Computed values

Within r2SCAN+rVV10, Al4B4N4As3P in P-6m2 (remark: doubtful: it includes the strain energy of another functional's geometry) is found to have an alloy formation enthalpy from the P6̄m2 parent compounds AlBNAs and AlBNP of -3.359 meV per atom. Within PET-OMAD-S (machine-learned potential), orthorhombic Al₂B₂N₂AsP in Pmm2 (remark: doubtful: it includes the strain energy of another functional's geometry) is found to have an alloy formation enthalpy from the P6̄m2 parent compounds AlBNAs and AlBNP of -5.040 meV per atom.